First-principles data

With ωB97X-D3(BJ), we obtain for the reactant complex of the gas-phase abstraction Ti(N(CH3)2)2Cl2 + Cl → Ti(CH3NCH2)(N(CH3)2)Cl2 + HCl (calculated as a doublet) an entropy change from the isolated reactants at 298 K and 1 bar of -113.4 J/(mol K), a Ti···Cl separation in the additional bonding contact between the reactants of 2.29 Å, a Ti–Cl Mayer BO (additional inter-reactant bond) of 0.97, a net Hirshfeld charge on the first reactant moiety of 0.23 e and a net spin population on the first reactant fragment of 0.93.
With DFT (r2SCAN), we obtain for the aluminum antimonide AlSb in F-43m, No. 216 (under uniaxial tension along [110], all other stress components relaxed) (remark: this method missed its lab check) an ideal tensile strength (first maximum of the true stress) of 10.8 GPa and a σ_ideal/E of 0.126.
With rev-vdW-DF2, we obtain for the reaction SiH3N(CH3)2* → SiH2N(CH3)2* + H* on Si-terminated NiSi2(111) precovered with 3.5 N(CH3)2 per nm² (1.15 nm² cell) (remark: this method missed its lab check on clean surfaces' barriers; it binds differently on the clean surface) a transition-state destabilization relative to the clean surface, both energies referenced to the gas (positive = less stable) of 1.02 eV.
Calculations on Br at a vacancy trap on the W sublattice of tungsten carbide WC in P-6m2, No. 187 (Br with 6 C and 2 W neighbors, including W vacancy formation, chemical potentials from gaseous Br2 for Br and the pure element for W) with DFT (r2SCAN) (remark: not checked against measurements) yield a solution energy without ZPE correction of 9.53 eV and a solution energy E_sol including zero-point energy of 9.55 eV.